According to HSE06 ΔSCF on r²SCAN+rVV10 geometries, a Si atom (in C2H6ClSi; bonded to 2 C and Cl, and to O of the surface) of reacted SiMe2Cl2 (split into C2H6ClSi (on Hf and O) and Cl (on Hf)) on hydroxylated monoclinic HfO2(-111), with 2.3 terminal OH and 2.3 bridging OH per nm² (coverage 0.76 per nm²) (remark: not checked against measurements; other products may be lower) has a core-level Si 2p3/2 binding-energy shift (relative to Si bonded to 2 C and 2 Cl in gaseous SiMe2Cl2) of -1.42 eV.
According to RPBE ΔSCF on r²SCAN+rVV10 geometries, a Si atom (bonded to 2 C and 2 Cl, and to N of the surface) of intact adsorbed SiMe2Cl2 on clean TiN(100) surface (coverage 0.86 × 10¹⁴ cm⁻²) (remark: not checked against measurements; partly dissociated, with a bond stretched by over 18%; at best metastable, as a reacted form is lower) has a core-level Si 2p3/2 binding-energy shift (relative to Si bonded to 2 C and 2 Cl in gaseous SiMe2Cl2, after adding the adsorbate-free surface's work function) of -3.22 eV.
At the r²SCAN ΔSCF on r²SCAN+rVV10 geometries level, a Si atom (bonded to 3 C and N) of intact adsorbed SiMe3(NMe2) on bare β-Ga2O3(010) (coverage 0.73 per nm²) (remark: not checked against measurements; the surface is metastable, as it has a lower form) shows a Si 2p3/2 core-level shift (CLS) referenced to Si with one N and 3 C neighbors in the free SiMe3(NMe2) molecule of 1.07 eV, an initial-state effect on the silicon 2p3/2 binding-energy shift with respect to Si bound to N and 3 C in gas-phase DMATMS of 2.04 eV and a core-hole screening (final-state) term of the Si 2p3/2 shift relative to Si bonded to N and 3 C in gaseous (CH3)3SiN(CH3)2 of -0.97 eV.
At the r²SCAN ΔSCF on r²SCAN+rVV10 geometries level, a Si atom (bonded to 3 H and Si, and to 2 O of the surface) of intact adsorbed Si2H6 on hydroxylated monoclinic ZrO<sub>2</sub> (-111) facet with 4.5 μ-OH groups per nm² (coverage 0.75 × 10¹⁴ cm⁻²) (remark: not checked against measurements; a bond of the surface opens) shows a Si 2p3/2 binding energy shift relative to Si bonded to 3 H and Si in gas-phase Si<sub>2</sub>H<sub>6</sub> of -1.62 eV, an initial-state Si 2p3/2 CLS vs. Si with 3 H and one Si as nearest neighbors in Si<sub>2</sub>H<sub>6</sub> vapor of 0.03 eV and a Si 2p3/2 final-state shift vs. Si with 3 H and one Si as nearest neighbors in Si<sub>2</sub>H<sub>6</sub> vapor of -1.65 eV.
At the PBEsol ΔSCF on r²SCAN+rVV10 geometries level, a Si atom (in C6H18N3Si; bonded to 3 N, and to N of the surface) of the adsorbed product of the step N-H* + SiH(NMe2)3 → N-Si(NMe2)3* + H2 on β-Si<sub>3</sub>N<sub>4</sub>(0001) slab terminated by 6.0 NH<sub>2</sub> and 6.0 NH per square nanometer of surface (coverage 0.67 × 10¹⁴ cm⁻²) (remark: not checked against measurements; the product may have lower forms) shows a Si 2p3/2 core-electron binding-energy shift relative to Si with H and 3 N neighbours in gas-phase SiH(NMe2)3 of -0.97 eV.
According to PBEsol ΔSCF on r²SCAN+rVV10 geometries, a Si atom (in SiH; bonded to H, and to 4 Cu of the surface) of the adsorbed product of the step SiH2* → SiH* + H* (earlier: SiH4 dissociates at its bond to H, then the fragment gives H to the face) on clean Cu(111) surface (coverage 1.14 × 10¹⁴ cm⁻²) (remark: not checked against measurements; the product may have lower forms) has an E<sub>B</sub>(Si 2p3/2) + Φ(adsorbate-free surface) − E<sub>B</sub>(Si 2p3/2 of Si bonded to 4 H in gas-phase SiH<sub>4</sub>) of -3.07 eV.
According to r²SCAN ΔSCF on r²SCAN+rVV10 geometries, a Si atom (in C4H12NSi; bonded to 2 H and N, and to O of the surface) of the adsorbed product of the step O-H* + SiH2(NEt2)2 → O-SiH2(NEt2)* + HNEt2 on hydroxylated (001) face of anatase-phase TiO<sub>2</sub> bearing 4.7 terminal OH groups per square nanometer (coverage 0.78 × 10¹⁴ cm⁻²) (remark: not checked against measurements; the real surface's full reconstruction is left out; the product may have lower forms) has a Si 2p3/2 core-level binding-energy shift relative to Si bonded to 2 H and 2 N in gaseous SiH2(NEt2)2 of 0.19 eV, an initial-state part of the Si 2p3/2 shift (relative to Si bonded to 2 H and 2 N in gaseous SiH2(NEt2)2) of 1.09 eV and a final-state (screening) part of the Si 2p3/2 shift (relative to Si bonded to 2 H and 2 N in gaseous SiH2(NEt2)2) of -0.90 eV.